Crystal	Symmetry	Case	Method	Result
GeSi13C2	Cm	neutral Si vacancy (site 3 of 10), 32-atom cell, from the pure elements	PBEsol	defect formation enthalpy ΔHf 1.14 eV
BiPt2Y2	P4/mbm	(100)-oriented surface, 3.9 Å thick	r2SCAN	E_vac − EF 4.30 eV